Calculated properties

Compound & Symmetry & System & Theory & Remark & Isotropic hyperfine parameter a for ²⁷Al [MHz] & Axial part b of the aluminum-27 hyperfine interaction (A∥ = A_iso + 2b) [MHz] \\
\hline
wurtzite AlN & P63mc & B on Al's site next to B on Al's site, charge -1, spin 1/2, about C1 symmetry, nucleus: Al with 4 N at 1.88 to 2.01 Å, 3.18 Å from the atom with the most spin & r²SCAN on HSE06 geometries & this charge is never the stable one; the isotropic part lacks core polarization & 86.4 & 3.10 \\